Computed values

Compound & Symmetry & Theory & Result \\
\hline
LaPd3Si & P4mm & r2SCAN & energy of the lowest-lying plasmon 22.81 eV; width of the hyperbolic region 0.00 eV \\
Rh$_{2}$B (rhodium boride) & Pnma & r2SCAN & energy of the lowest-lying plasmon 14.66 eV \\